Computed values

Formula & System & Method & Remark & Isotropic ²⁹Si hyperfine coupling a [MHz] & Axial ²⁹Si hyperfine coupling b (A∥ = a + 2b) [MHz] \\
\hline
diamond cubic Si & Al_{Si}–V_{Si}, charge -1, spin 1, about D3d symmetry, nucleus: Si with 4 Si at 2.36 to 2.39 Å, 4.0 Å from the atom with the most spin, mean of 6 alike & PBEsol on HSE06 geometries & the ground state is unsure; the isotropic part lacks core polarization & -3.04 & -0.78 \\